{"compound": "MgCd2Se3 (magnesium cadmium selenide)", "space_group": "Cmc21", "method": "r²SCAN", "net magnetization [Bohr magnetons per atom]": 0.00}
{"compound": "MgTi4C3", "space_group": "R-3m", "method": "r²SCAN", "net magnetization [Bohr magnetons per atom]": 0.00}
{"compound": "Pd7Se2 (palladium selenide)", "space_group": "P21/c", "method": "r²SCAN", "net magnetization [Bohr magnetons per atom]": 0.00}
{"compound": "YInTe2 (yttrium indium telluride)", "space_group": "R-3m", "method": "HSE", "net magnetization [Bohr magnetons per atom]": 0.00}